Calculated properties

We ran DD-r2SCAN on zirconium-site technetium in monoclinic ZrO2 (P21/c) (μ_tot(q = 0) = 3 μB, μ_tot(q = -1) = 2 μB) (remark: such values missed their lab check) and found that its reorganisation energy λ for q = 0, starting at the q = -1 equilibrium geometry is 0.87 eV, its SHR in charge state 0, from the geometry of charge state -1 is 14, its energy of the effective phonon mode at charge 0, 1D configuration coordinate for the 0/-1 transition is 57 meV, its reorganisation energy λ for q = -1, starting at the q = 0 equilibrium geometry is 0.84 eV, its SHR in charge state -1, from the geometry of charge state 0 is 14 and its energy of the effective phonon mode at charge -1, 1D configuration coordinate for the 0/-1 transition is 55 meV.